When a V_O–H complex near the o-Hf₀.₅Zr₀.₅O₂(100)/a-Al₂O₃ interface (within non-crystalline Al₂O₃, 0.0 Å from interface no. 1) is calculated with DFT-r2SCAN (remark: one site in one model; the passivant doesn't stay bonded at the defect; its depth differs with its charge; the same calculation in HSE06 missed its lab check), the (+3/+1) charge transition level above the VBM of orthorhombic Hf₀.₅Zr₀.₅O₂ is 2.46 eV. When an O vacancy with added S near the interface of orthorhombic Hf0.5Zr0.5O2(100) on amorphous SiO2 (0.7 Å into the orthorhombic Hf0.5Zr0.5O2 from interface 1) is calculated with HISS (remark: one site in one model; a metastable level in HSE06; includes a wider rearrangement of the stack; the same calculation in HSE06 missed its lab check), the (+4/+3) charge transition level above the VBM of orthorhombic Hf₀.₅Zr₀.₅O₂ is 2.77 eV and the (+3/+2) charge transition level above the VBM of orthorhombic Hf₀.₅Zr₀.₅O₂ is 1.87 eV.